{"formula": "AlFeMg2KSi3O12", "sg": "P1, No. 1", "case": "start: r²SCAN", "xc": "spin-polarised G0W0 from r2SCAN (with PBEsol+U's spin-orbit coupling added)", "band gap by G0W0 from r2SCAN with spin-orbit coupling [eV]": 4.06, "splitting of the conduction edge between the spins by G0W0 from r2SCAN with spin-orbit coupling [eV]": 0.17, "margin from the conduction edge up to the lowest empty d level by G0W0 from r2SCAN with spin-orbit coupling [eV]": 0.00}
{"formula": "CaVO2", "sg": "R-3m", "case": "start: r²SCAN", "xc": "spin-polarised G0W0 from r2SCAN (with PBEsol+U's spin-orbit coupling added)", "band gap by G0W0 from r2SCAN with spin-orbit coupling [eV]": 2.87, "splitting of the conduction edge between the spins by G0W0 from r2SCAN with spin-orbit coupling [eV]": 0.00, "margin from the conduction edge up to the lowest empty d level by G0W0 from r2SCAN with spin-orbit coupling [eV]": 0.06}
{"formula": "Mn5O8", "sg": "C2/m, No. 12", "case": "start: r²SCAN", "xc": "spin-polarised G0W0 from r2SCAN (with PBEsol+U's spin-orbit coupling added)", "band gap by G0W0 from r2SCAN with spin-orbit coupling [eV]": 2.05, "splitting of the conduction edge between the spins by G0W0 from r2SCAN with spin-orbit coupling [eV]": 0.00, "margin from the conduction edge up to the lowest empty d level by G0W0 from r2SCAN with spin-orbit coupling [eV]": 0.00}
{"formula": "inverse spinel diiron nickel tetraoxide", "sg": "Imma, No. 74", "case": "start: r²SCAN", "xc": "spin-polarised G0W0 from r2SCAN (with PBEsol+U's spin-orbit coupling added)", "band gap by G0W0 from r2SCAN with spin-orbit coupling [eV]": 1.88, "splitting of the conduction edge between the spins by G0W0 from r2SCAN with spin-orbit coupling [eV]": 0.76, "margin from the conduction edge up to the lowest empty d level by G0W0 from r2SCAN with spin-orbit coupling [eV]": 0.00}
{"formula": "hetaerolite (zinc manganese oxide)", "case": "start: r²SCAN", "xc": "spin-polarised G0W0 from r2SCAN (with PBEsol+U's spin-orbit coupling added)", "band gap by G0W0 from r2SCAN with spin-orbit coupling [eV]": 2.43, "splitting of the conduction edge between the spins by G0W0 from r2SCAN with spin-orbit coupling [eV]": 0.00, "margin from the conduction edge up to the lowest empty d level by G0W0 from r2SCAN with spin-orbit coupling [eV]": 0.00}
{"formula": "CuMnO2", "sg": "C2/m", "case": "start: r²SCAN", "xc": "spin-polarised G0W0 from r2SCAN (with PBEsol+U's spin-orbit coupling added)", "band gap by G0W0 from r2SCAN with spin-orbit coupling [eV]": 1.58, "splitting of the conduction edge between the spins by G0W0 from r2SCAN with spin-orbit coupling [eV]": 0.00, "margin from the conduction edge up to the lowest empty d level by G0W0 from r2SCAN with spin-orbit coupling [eV]": 0.00}
{"formula": "double perovskite Ba2NiMoO6", "sg": "Fm-3m", "case": "start: r²SCAN", "xc": "spin-polarised G0W0 from r2SCAN (with r2SCAN+U's spin-orbit coupling added)", "band gap by G0W0 from r2SCAN with spin-orbit coupling [eV]": 2.97, "splitting of the conduction edge between the spins by G0W0 from r2SCAN with spin-orbit coupling [eV]": 0.00, "margin from the conduction edge up to the lowest empty d level by G0W0 from r2SCAN with spin-orbit coupling [eV]": 0.00}
{"formula": "CoAs2O6", "sg": "P-31m", "case": "start: r²SCAN", "xc": "spin-polarised G0W0 from r2SCAN (with r2SCAN+U's spin-orbit coupling added)", "band gap by G0W0 from r2SCAN with spin-orbit coupling [eV]": 3.87, "splitting of the conduction edge between the spins by G0W0 from r2SCAN with spin-orbit coupling [eV]": 0.00, "margin from the conduction edge up to the lowest empty d level by G0W0 from r2SCAN with spin-orbit coupling [eV]": 0.00}
{"formula": "chromium antimonate (CrSbO4)", "sg": "Cmmm, No. 65", "case": "start: r²SCAN", "xc": "spin-polarised G0W0 from r2SCAN (with r2SCAN+U's spin-orbit coupling added)", "band gap by G0W0 from r2SCAN with spin-orbit coupling [eV]": 2.66, "splitting of the conduction edge between the spins by G0W0 from r2SCAN with spin-orbit coupling [eV]": 0.00, "margin from the conduction edge up to the lowest empty d level by G0W0 from r2SCAN with spin-orbit coupling [eV]": 0.02}
{"formula": "Mn(SeO3)2", "sg": "P21/c", "case": "start: r²SCAN", "xc": "spin-polarised G0W0 from r2SCAN (with r2SCAN+U's spin-orbit coupling added)", "band gap by G0W0 from r2SCAN with spin-orbit coupling [eV]": 3.34, "splitting of the conduction edge between the spins by G0W0 from r2SCAN with spin-orbit coupling [eV]": 0.44, "margin from the conduction edge up to the lowest empty d level by G0W0 from r2SCAN with spin-orbit coupling [eV]": 0.00}
{"formula": "MgVO3", "sg": "Cmcm", "case": "start: r²SCAN", "xc": "spin-polarised G0W0 from r2SCAN (with r2SCAN+U's spin-orbit coupling added)", "band gap by G0W0 from r2SCAN with spin-orbit coupling [eV]": 3.59, "splitting of the conduction edge between the spins by G0W0 from r2SCAN with spin-orbit coupling [eV]": 0.00, "margin from the conduction edge up to the lowest empty d level by G0W0 from r2SCAN with spin-orbit coupling [eV]": 0.00}
{"formula": "WMnYNaO6", "sg": "P2_1, No. 4", "case": "start: r²SCAN", "xc": "spin-polarised G0W0 from r2SCAN (with r2SCAN+U's spin-orbit coupling added)", "band gap by G0W0 from r2SCAN with spin-orbit coupling [eV]": 3.14, "splitting of the conduction edge between the spins by G0W0 from r2SCAN with spin-orbit coupling [eV]": 0.00, "margin from the conduction edge up to the lowest empty d level by G0W0 from r2SCAN with spin-orbit coupling [eV]": 0.00}
{"formula": "MoYO3", "sg": "Pnma, No. 62", "case": "start: r²SCAN", "xc": "spin-polarised G0W0 from r2SCAN (with r2SCAN+U's spin-orbit coupling added)", "band gap by G0W0 from r2SCAN with spin-orbit coupling [eV]": 2.42, "splitting of the conduction edge between the spins by G0W0 from r2SCAN with spin-orbit coupling [eV]": 0.00, "margin from the conduction edge up to the lowest empty d level by G0W0 from r2SCAN with spin-orbit coupling [eV]": 0.00}